## BaMgAsF, (100) film, ~11 Å thick, indexed on the ordered crystal's axes
r2SCAN results
EA: 2.22 eV

## (112̄0)-oriented Ca₂BiSb surface [No. 160], t_film = 4.9 Å
HSE06 results
EA: 3.42 eV

## (1 0 0)-oriented Sc₅Ga₂N₇ surface [No. 12], t_film = 9.8 Å
r²SCAN+SOC results
EA: 3.74 eV

## PtSSe [Cm], sheet, 2 layers
HSE06+D3 results
remark: doubtful
EA: 4.25 eV

## CuV₂F₁₂, fluorine-site oxygen (site 6 of 6) in a sheet, dopant: O, 2.08%
r²SCAN+rVV10 results
remark: doubtful
EA: 7.91 eV

## (0 0 1)-oriented CdSe surface [No. 136], t_film = 8.6 Å
HSEsol results
EA: 4.05 eV
measured: CdSe (wurtzite, P63mc): electron affinity 4.95 eV (300 K)

## (112̄0)-oriented ordered Cd₀.₅Zn₀.₅S₀.₇₅Te₀.₂₅ surface [No. 160], t_film = 8.1 Å
PBEsol results
EA: 3.96 eV

## (1 0 0)-oriented anti-K2NiF4-type K₄OBr₂ surface, t_film = 12.8 Å
r²SCAN+D4 results
EA: 1.23 eV

## Cs2PoCl2Br4 [I4/mmm], (101) surface, 6.3 Å film
PBEsol results
EA: 3.56 eV

## AgCuAl2Te4 [I-42m], (100) surface, 6.1 Å film
PBEsol results
EA: 4.46 eV

## (1 0 0)-oriented KCd₂F₅ surface [No. 71], t_film = 3.5 Å
HISS results
EA: 2.45 eV

## (1 1 0)-oriented YScN₂ surface [No. 141], t_film = 9.9 Å
AM05 results
EA: 2.10 eV

## CaTlTeI, S substituting for I in a sheet, 1 in 9
HSE06 results
remark: doubtful
EA: 5.69 eV

## BaPdO3 [P63mc], (10-10) surface, 14.7 Å film
PBEsol results
EA: 2.43 eV

## 1T-CaI₂, sheet, 2-layer stack
rVV10 results
EA: 3.10 eV

## ThOI2 [R3m], sheet, 2 layers
r²SCAN+D3(BJ)-ATM results
EA: 4.11 eV

## (112̄0)-oriented ordered Mg₀.₅Cd₀.₅Se₀.₅Te₀.₅ surface [No. 160], t_film = 6.6 Å
r²SCAN+D3(BJ)-ATM results
EA: 3.38 eV

## Bi2SSe2 [Pnma], (001) surface, 17.3 Å film
MS0 results
EA: 4.17 eV

## (1 0 0)-oriented AgPS surface [No. 62], t_film = 5.9 Å
r2SCAN results
EA: 4.62 eV

## (1 0 0)-oriented BeCN₂ surface [No. 119], t_film = 14.8 Å
r²SCAN+rVV10 results
EA: 2.10 eV

## RbTlI2 [R3m], (11-20) surface, 12.3 Å film
HSE06 results
EA: 2.04 eV

## CdBr₂, cadmium-site zinc in a sheet, substituted fraction x = 1/12
PBEsol results
EA: 3.83 eV

## (1 0 1)-oriented VMoTaO₆ surface [No. 113], t_film = 8.3 Å
HSE12 results
EA: 4.22 eV

## W3S4Te2 [Cm], sheet, 2 layers
rev-vdW-DF2 results
remark: doubtful
EA: 3.20 eV

## (1 1 0)-oriented CdGeN₂ surface [No. 122], t_film = 8.6 Å
HSE06 results
EA: 4.20 eV

## Li2HfBr6 [P-31m], sheet, 2 layers
rev-vdW-DF2 results
EA: 4.12 eV

## (0 1 0)-oriented Rh2O3(II)-type Ga₂O₃ surface, t_film = 10.0 Å
r²SCAN+D3(BJ)-ATM results
EA: 5.32 eV
measured: Ga2O3 (C2/m): electron affinity 4 eV (approximate)

## (1 0 0)-oriented Ra₂TeF₂ surface [No. 139], t_film = 8.9 Å
PBEsol results
EA: 1.89 eV

## (1 0 0)-oriented Pb₂CdSeTe₂ surface [No. 12], t_film = 13.0 Å
LDA results
EA: 3.91 eV

## SrCu2SiS4 [I-42m], (100) surface, 9.2 Å film
PBEsol results
EA: 3.55 eV

## (112̄0)-oriented MgCN₂ surface [No. 194], t_film = 4.9 Å
SCAN+rVV10 results
EA: 1.98 eV

## powellite (CaMoO₄), (0 0 1) slab, t_film = 8.5 Å
PBEsol results
EA: 4.10 eV